Computed values

Crystal & Space group & System & Theory & Remark & Result \\
\hline
Ba₃Ca₃As₂P₄ & P6̄2m & Asᵢ×, 36-atom supercell, referenced to the pure elements & SevenNet-l3i5 (machine-learned potential) & - & formation energy E_f 0.9 eV \\
Ti₂VMo₅N₄ & Pmm2 & Nᵢ×, supercell of 24 atoms & DFT (LDA) & - & N(E) within ~0.4 eV of EF 0.542 states/eV per atom \\
RhPt₂B (100) surface & Pmmn & 6.9 Å thick film & DFT-HSE06 & doubtful: it includes the strain energy of another functional's geometry & surface energy per unit area 2.2 J m⁻² \\
Zr₅Si₃N & P6₃/mcm & Sb_Si, 1-in-12 replacement & DFT (LDA) & doubtful: it includes the strain energy of another functional's geometry & substitution energy 0.5 eV \\
MgTa₄Rh₅ (101) surface & P4/mmm & 11.4 Å thick film & MS-PBEl & doubtful: it includes the strain energy of another functional's geometry & surface energy per unit area 2.5 J m⁻² \\
Mo₄S₃Te₅ & Cm & - & r2SCAN+rVV10 & - & length of lattice vector a 28.02 Å; lattice parameter b 3.400 Å; c-axis length 5.881 Å; crystallographic density Dx 6.776 g/cc; mean nearest-neighbour distance 2.545 Å; β angle of the conventional unit cell 102.0 degrees \\
Sc2InAl3N6 & P-3m1 & neutral Sc-on-Al antisite (site 2 of 2), 48-atom cell, from the pure elements & DFT-HSE06 & doubtful: it includes the strain energy of another functional's geometry & formation energy E_f -1.2 eV \\
In₆P₂As₃Sb & P2/m & v_P×, 24-atom supercell, referenced to the pure elements & DFT-PBEsol & - & formation energy E_f 0.1 eV \\
Pd5CuIn2 & Pbam & neutral In vacancy, 32-atom cell & DFT-r2SCAN & - & mean outward NN displacement Δr around the defect -0.038 Å; max. displacement of host atoms 0.184 Å \\
La6AsP2Te3 & P-1 & S substituting for P, 1 in 8 & HSE03 & - & N(E) within ~0.4 eV of EF 0.365 states/eV per atom \\
iron(II) sulfate (100) surface & Pmn2₁ & 11.9 Å thick film & DFT-HSE06 & not the ground state & calculated band gap 4.1 eV \\
Zr₄Cd₂O & P1̄ & - & DFT-PBEsol & - & atomic volume 19 Å³/atom \\
Ni10SiGe & P-1 & - & SevenNet-l3i5 (machine-learned potential) & - & atomic volume 11 Å³/atom \\
CdSnS2 & P4/mmm & neutral Cd interstitial, 32-atom cell & rVV10 & - & N(E) within ~0.4 eV of EF 0.190 states/eV per atom \\
PbSnTe2 & - & (11-20) film, about 9 Å thick ({110} on the underlying cubic axes), with Se for the outermost Te & DFT-HSE06 & - & calculated direct gap Eg,dir 1.187 eV \\
HfFeGe (001) surface & P4/nmm & 6.2 Å thick film & DFT (LDA) & - & E_vac − E_VBM 3.7 eV \\
Mg₃Y₃AgZn₂ & P6̄2m & - & DFT-r2SCAN & - & length of lattice vector a 7.541 Å; c-axis length 4.184 Å; crystallographic density Dx 4.660 g/cc; mean nearest-neighbour distance 2.916 Å; smallest interatomic separation 2.799 Å \\
MgRuNiAl & F4̄3m & - & r2SCAN+rVV10 & - & enthalpy of formation -0.4 eV/atom \\
Zr₂Ge & - & (101) thin film, with a thickness of about 10 Å & DFT (LDA) & - & electron work function 3.7 eV \\
Ge2Si7C3 & Cm & - & DFT (LDA) & - & N(E) within ~0.4 eV of EF 0.121 states/eV per atom \\
Sc₄BiSbS₂ & C2/c & - & DFT-PBEsol & - & enthalpy of formation -1.4 eV/atom \\
Ca₄PbTe₅ (110) surface & I4/mmm & 9.5 Å thick film & DFT-PBEsol & - & E_vac − E_VBM 4.5 eV \\
Zr₂O & P3̄m1 & - & DFT-r2SCAN & - & length of lattice vector a 3.276 Å; c-axis length 5.195 Å \\
Nb₃V₂C₂N₃ & P3m1 & Ta_Nb (site 1 of 3), 1-in-12 replacement & DFT-HSE06 & - & substitution energy 0.0 eV \\